Calculated properties

LAK on r²SCAN geometries gives an O atom (bonded to 1 In and 2 Ga; 2.93 Å from the defect) at interstitial H (charge -1; as H on metal; nearest metals In at 1.8 Å, Ga at 1.9 Å, Ga at 3.2 Å, In at 3.3 Å and Ga at 3.7 Å) in amorphous In-Ga oxide (In:Ga = 1:2) (remark: such values missed their lab check; a learned potential made the glass; usually not the lowest form at this charge) a quadrupole coupling C_Q of ¹⁷O of 4.24 MHz.
rev-vdW-DF2 predicts that hexafluoroacetylacetone (enol) adsorbed on bare θ-TaN(0001), ending in Ta (1.12 intact molecules per nm²) (remark: the surface is metastable, as it has a lower form; at best metastable, as a reacted form is lower in r2SCAN+rVV10) has a shortest bond from adsorbate C to surface Ta of 2.17 Å.
PBEsol on rescaled RPBE geometries gives the bound vacancy–oxygen pair in cubic Co (Fm3̄m) (ferromagnetic, O with 5 Co neighbors, vacancy formation included, O referenced to gas-phase O₂) (remark: not checked against measurements) a solution energy (without zero-point energy) of 0.55 eV and a solution energy (with zero-point energy from RPBE) of 0.57 eV.
r²SCAN+rVV10//rev-vdW-DF2 predicts that CH2OH adsorbed on Ni/Si-terminated NiSi(010) (axes b < a < c) (remark: the same calculation in rev-vdW-DF2 missed its lab check) has a formation energy (against CH4(g), H2O(g) and H2(g)) of 0.20 eV.
BEEF-vdW on rescaled rev-vdW-DF2 geometries gives the Si-terminated NiSi₂(111) slab with H substituted at one Si site 1.4 Å below the surface (H sits at the side of the vacancy, whose formation is included) (remark: the same calculation in rev-vdW-DF2 missed its lab check on pure metals) a substitution energy (H taken from gaseous ½ H2, Si returned to solid Si) of 1.57 eV and a segregation energy (from the like site 4.6 Å deep, negative if this site is favored) of 0.40 eV.
r²SCAN+rVV10//rev-vdW-DF2 gives bond scission in Mo(NH)(OH)Cl* to give Mo(OH)Cl* and NH* on a β-Mo₂N(001) slab terminated by Mo and N atoms (remark: this method puts whole depositions too far uphill) a reaction energy (each species adsorbed separately) of 0.17 eV.
r²SCAN+rVV10 gives atomic Cl adsorbed on amorphous HfO2 with 6.7 OH per nm² (coverage 0.84 per nm²) (remark: one small patch, and a learned potential made the glass) a net Bader charge on the adsorbate of -0.76 e, a vacuum level shift on adsorption of 0.90 eV and a magnitude of the adsorbate's Hirshfeld spin moment of 0.00 μB.
hybrid DFT (HSE06) gives the Pt_Hf defect in monoclinic ordered Hf₀.₅Zr₀.₅O₂ (Pc) (spin magnetic moments of 1 and 0 μB in charge states -5 and -6, respectively) (remark: it has rearranged away from the named sites; one charge is never the lowest (negative U); an unsure charge correction) a mass-weighted displacement ΔQ between the charge states (-5/-6) of 3.41 amu^½ Å and a largest displacement of an atom between the charge states (-5/-6) of 0.16 Å.
hybrid DFT (HSE06) gives Nᵢ–Cᵢ in Si (charge 0, spin 1/2, about Cs symmetry, nucleus: Si with 1 C at 1.79 Å and 3 Si at 2.33 to 2.39 Å, 1.79 Å from the atom with the most spin) (remark: the isotropic part lacks core polarization) an isotropic ²⁹Si hyperfine coupling a of 31.2 MHz and an axial ²⁹Si hyperfine coupling b (A∥ = a + 2b) of 0.95 MHz.
scalar-relativistic r²SCAN predicts that a neutral Ga atom interacting with a neutral Ir atom in vacuum (lowest state found, E_int/V_nn, with V_nn the nuclear repulsion energy) (remark: not checked against measurements) has a screening function (0.8 Å apart) of 0.0110 and a screening function (0.9 Å apart) of 0.00748.
transition-state theory on rev-vdW-DF2//r²SCAN+rVV10 predicts that MoCl5 adsorbed on a full inhibitor layer of thiophene (bound by thiophene → C4H3S* + ½ H2; 3.9 per nm²), less one molecule per cell, on bare TiN(100) slab (cell footprint 1.78 nm², gas pressure set to 10 Pa) (remark: not checked against measurements; its electronic state is in doubt; with estimated vibrations) has a log10 of the equilibrium fractional coverage by the intact molecule, ignoring reactions (400 °C) of 0.0.
HSE06-D3(BJ)//r²SCAN+rVV10 gives the reaction Si3H8(g) → Si2H5* + SiH3* (dissociative adsorption) at the two atoms of one dimer (bare Ge and bare Ge) on otherwise hydrogen-covered germanium (001)-(2×1) surface (surface supercell of 2.56 nm²) (remark: not checked against measurements; one fragment hasn't reached its own site; other bonds change too) a reaction energy (from the separated reactants to the product) of -0.76 eV.
DD-PBE0 gives N on O's site in amorphous Ga-Zn oxide (Ga:Zn = 1:2) (at an O site originally bonded to Zn at 1.90 Å, Zn at 1.92 Å, Zn at 1.95 Å, Zn at 2.04 Å, Fermi level at the conduction band minimum, against ½N2 and ½O2) (remark: a learned potential made the glass; not checked against measurements, and a related check on crystals missed; one site in one model) a formation energy (charge +1) of 6.94 eV and a formation energy (charge -1) of 3.18 eV.
ωB97X-D3(BJ) gives gaseous MoCl3(PMe3)2 (name: trichlorobis(trimethylphosphine)molybdenum) a shortest Mo-Cl distance (center to ligand) of 2.359 Å, a longest Mo-Cl distance (center to ligand) of 2.374 Å, a shortest Mo-P distance (center to ligand) of 2.391 Å, a longest Mo-P distance (center to ligand) of 2.511 Å, a smallest Cl-Mo-Cl angle of 94 degrees and a largest Cl-Mo-Cl angle of 163 degrees.
ωB97M-V/SMD//B3LYP-D4 with no outer waters predicts that the [NiCl₂(H₂O)₄] species in an aqueous medium (octahedral coordination, spin triplet) has a Wiberg bond order from Ni to Cl of 0.27, a lowest Wiberg bond order from Ni to water of 0.14 and a highest Wiberg bond order from Ni to water of 0.15.
rev-vdW-DF2 predicts that the elementary step *SiH → *H + *Si on Ir(111) (remark: this method missed its lab check; the saddle is mainly another motion than the bond's breaking) has an activation barrier from the adsorbed reactant of 0.69 eV.